the gas-phase reaction InMe2(vinyl) → InMe2 + vinyl
functional: a collision-limit estimate on ωB97M(2)//PBE0-D3(BJ)
remark: not checked against measurements
upper bound on log10(k∞/s⁻¹) at 200 °C: -14.9
upper bound on log10(k∞/s⁻¹) at 300 °C: -9.0
upper bound on log10(k∞/s⁻¹) at 400 °C: -4.9

dissociation of adsorbed Ni(CH₃N(CH₃)CH₂CHN(CH₃)CH₃) into adsorbed Ni and adsorbed CH₃N(CH₃)CH₂CHN(CH₃)CH₃ on Al/Ni-terminated NiAl(110)
functional: RPBE//rev-vdW-DF2
remark: the saddle has no imaginary mode on a rigid slab; DFT didn't follow the whole path
intrinsic activation energy of the surface step, from the adsorbed reactant: 1.56 eV

CuAu-type In₀.₅Ga₀.₅As, Ga-site vacancy (VGa), an ordered alloy, in its lowest form at each charge
functional: HSE06 hybrid DFT
remark: not checked against measurements
lowest eigenvalue of the elastic dipole tensor in charge state -2, with the Fermi level at the VBM (positive for lattice expansion): -7.7 eV
intermediate principal double-force moment of the defect (elastic dipole, positive = expansive), charge -2, Fermi level at the top of the valence band: -4.7 eV
largest elastic dipole eigenvalue at charge -2, Fermi energy at the valence-band maximum (positive if the lattice expands): -1.8 eV

reaction GeCl(OH)₂⁺(g) → GeCl(OH)⁺(g) + OH(g)
functional: ωB97M-V//ωB97X-D3(BJ)
remark: not checked against measurements
D(0 K): 4.02 eV

Au at the coincidence interface of Cu(111) with β-Si3N4(0001), one solute atom per 0.50 nm², matched at 9:1 surface cells, rotated by 0°, Si3N4 strained by -0.3% and -0.3%
functional: r2SCAN meta-GGA
remark: this method missed its lab check; an idealized interface, with no sites tried inside the Si3N4; may not be fully relaxed; the conductor would break within itself first; the fracture surfaces are metastable
Rice-Wang embrittlement energy per solute atom, signed negative for embrittlers and positive for cohesion enhancers, solute ending up on the Cu fracture surface: -0.56 eV
ΔW_sep (solute on the Cu fracture surface): -0.18 J/m2

Ru(cyclo[C(CHCH₃)CHCHCHCH])(ads) on ruthenium (10-11)
functional: RPBE//rev-vdW-DF2
remark: the same calculation in rev-vdW-DF2 missed its lab check
formation energy referenced to solid Ru and gas-phase CH₄ and H₂: 7.86 eV

an O vacancy with added H and F near the interface of amorphous HfO2 on amorphous InGa3Zn2O8, 0.7 Å into the amorphous InGa3Zn2O8 from interface 1
functional: HSE06 hybrid DFT
remark: one site in one model; shallow levels aren't counted
Fermi-level-independent charge state in the band gap of amorphous InGa₃Zn₂O₈: 2 e

process e⁻ + AsH(SiH₃) → AsH⁻ + SiH₃ (DEA, gas phase)
functional: ωB97M-V//ωB97X-D3(BJ)
remark: not checked against measurements
thermochemical threshold at 0 K: 1.57 eV

CdTe (cadmium telluride) (space group F-43m, no. 216), (111) intrinsic stacking fault, under 3% tensile strain along the plane's normal, counting the work against that constant stress
functional: r2SCAN meta-GGA
dilatation normal to the fault plane: 0.014 Å
electron potential-energy step across the fault, towards the cation face: 0.010 eV

aqueous-phase ligand exchange [Cd(H₂O)₇]²⁺ + C₃H₂O₄²⁻ → [Cd(C₃H₂O₄)(H₂O)₆] + H₂O, ligand, in any protonation state: malonate
functional: r2SCAN-D4/SMD//B3LYP-D4 with no outer waters
remark: the same calculation in ωB97M-V/SMD missed its lab check; the method's mean absolute error on like measurements is 8.8 log units
log10 of the stability constant at 25 °C: 10.1

a-In–Ga–Zn–O with cation ratio In:Ga:Zn = 2:1:3, In atom (bonded to 6 O; 3.97 Å from the defect) at an O vacancy holding one H (charge -1; as H on metal; the missing O was bonded to 1 In and 2 Zn; nearest metals Zn at 1.9 Å, Zn at 2.2 Å, In at 2.4 Å, In at 2.8 Å and Zn at 3.1 Å)
functional: r2SCAN meta-GGA
remark: such values missed their lab check, which had only other elements; a learned potential made the glass; it may ionize in a larger cell; metals trap two of the electrons, and in HSE06 such forms are almost never as stable as charge +1
¹¹⁵In quadrupole coupling C_Q (eQV_zz/h): 199 MHz
electric field gradient asymmetry parameter: 0.65

otherwise hydrogen-passivated Ge(001)(2×1) with one phosphorus atom incorporated as the first atom's intradimer neighbour, reaction Cl* + H* → HCl(g) (recombinative desorption) at neighbouring atoms of two dimers in one row (Ge-Cl and Ge-H), no H on P, 2.56 nm² cell
functional: RPBE//r2SCAN+rVV10
remark: r2SCAN+rVV10 missed its lab check on barriers; no saddle was found
activation energy: 1.54 eV

GaN (gallium nitride), Ir replacing Ga (IrGa), net spin 1 μB at charge +1 and 2 μB at charge 0
functional: HISS
remark: the carrier changes its orbital on the way; such barriers missed their lab check, and real ones can be far lower
electron capture barrier from Marcus theory (initial charge state +1): 0.58 eV
Marcus barrier for hole capture in charge state 0: 0.78 eV

β-silicon nitride (space group P6₃/m, no. 176), N-site vacancy complexed with P replacing Si (VN–PSi), charge -3, spin 1/2, on the N site with 3 Si at a mean 1.74 Å, about Cs symmetry, nucleus: P with 2 Si at 2.16 Å, part of the defect and with the most spin
functional: DD-PBE0 on HSE06 geometries
remark: its atoms moved far from the named sites
site spin magnetisation (Voronoi-cell integration): 0.558 electrons

cation-terminated In₀.₅Ga₀.₅As(001) capped with Al₂O₃, Al atom (bonded to 5 O at 1.79 to 1.91 Å; 5.5 Å into the amorphous Al2O3 from the interface) in a stack
functional: HSE06 ΔSCF
remark: atoms' shifts narrowly missed their lab check; one small model of the interface; the alloy is an ordered stand-in; the frozen core made Al's shifts 12% off in test molecules
Al 2p XPS peak shift towards higher binding energy from the average position inside the amorphous Al₂O₃: -0.01 eV

amorphous Ta₂O₅ with 4.7×10¹⁴ OH/cm², reaction OH* + BuSH → SBu* + H2O (BuSH = butanethiol), 1.27 nm² cell
functional: r2SCAN+rVV10
remark: one patch of a glass that a learned potential made; the slab has a lower form
Ta–S bond length of the newly formed bond in the product: 2.34 Å

gaseous Fe(CO), name: carbonyliron
functional: ωB97X-D3(BJ)
remark: a ground state's spin is unsure; the neutral has a lower form
harmonic frequency ω_1 (of 4 modes, lowest first): 214 1/cm
harmonic frequency ω_2 (of 4 modes, lowest first): 216 1/cm
harmonic frequency ω_3 (of 4 modes, lowest first): 394 1/cm
harmonic frequency ω_4 (of 4 modes, lowest first): 2100 1/cm

gaseous RuCpEt(CO), name: carbonyl(cyclopentadienyl)(ethyl)ruthenium
functional: ωB97M-V without VV10//ωB97X-D3(BJ)
permanent electric dipole moment: 2.46 D

La_Hf defect at the head-to-tail 90° (011) domain wall in Pca21 HfO₂, a twin that exchanges b and c, by the operation (a,c,b), charge -1, defect at (0.5, 0.5, 0) of the non-polar parent's cell, one defect per 74 Å² of wall, wall moving with oxygen staying in its cation tetrahedron
functional: PBEsol on r2SCAN+rVV10 geometries
remark: not checked against measurements; the periodic cell distorts the wall's potential step; the wall slides freely from some places; uncorrected for its images' field, which can attract the wall
maximum cumulative energy rise as the domain wall passes the defect, easier direction: 0.457 eV
ΔE_barrier for the DW to pass the defect, overall, harder direction: 0.524 eV

monoclinic (P21/c) ZrO2 with Y on 12.5% of the cation sites and Mo on 6.25% of the cation sites, stress-free, one quasi-random Zr26Y4Mo2O64 cell
functional: r2SCAN+rVV10
remark: not checked against measurements
shortest lattice parameter of the pseudocubic cell: 5.147 Å
middle pseudocubic lattice parameter: 5.255 Å
pseudocubic long-axis length: 5.288 Å

InGaZnO₄ (IGZO) (space group P2/m, no. 10), Y replacing Ga (YGa), with its cations ordered, in its lowest form at each charge
functional: r2SCAN meta-GGA
remark: not checked against measurements
algebraically smallest eigenvalue of P_ij, the elastic dipole tensor, in the 0 charge state (positive if the crystal expands): 11.8 eV
P_2 (q = 0), elastic dipole tensor eigenvalue with P_1 ≤ P_2 ≤ P_3 (positive for expansion): 14.5 eV
highest principal component of the elastic dipole tensor, P_max (charge state 0, positive for expansion of the host): 16.2 eV

TaCl₄(OSiH₃) → TaCl₄ + SiH₃O (gas phase)
functional: PBE0-D3(BJ)//ωB97X-D3(BJ)
remark: not checked against measurements
bond dissociation energy D_0: 4.61 eV

gaseous Co(NO)(SMe2), name: (dimethyl sulfide)(nitrosyl)cobalt
functional: ωB97M-V//ωB97X-D3(BJ)
remark: not checked against measurements; spin-contaminated; a ground state's spin is unsure
first adiabatic ionization energy: 6.06 eV

the reaction AlH2I* → AlH2* + I* on Mo(110)
functional: r2SCAN+rVV10//rev-vdW-DF2
remark: this method puts whole depositions too far uphill; a bond is so stretched that an adsorbate may be little more than its pieces
reaction energy relative to isolated adsorbed species, without coadsorbate interactions: -0.20 eV